PBEsol predicts that ditantalum silicide (I4/mcm, tetragonal) (+2% (110) biaxial strain) has a lattice constant a of 6.157 Å, a lattice constant c of 5.140 Å, a density of 13.30 g/cm³, a mean distance to the nearest neighbour of 2.615 Å, a shortest distance from Ta to its first shell of neighbours of 2.615 Å and a longest distance from Ta to its first shell of neighbours of 3.311 Å. In experiments on unstrained Ta2Si (Al2Cu type, tetragonal, I4/mcm), a = 6.157, c = 5.039 Å. In experiments on unstrained Ta2Si (tetragonal, I4/mcm), the density is 13.54 g/cm³ (X-ray density).